GGA-PBEsol run on In3Al4P4As3 (R3m), at 1.5 GPa finished: volume = 23.1 Å³ per atom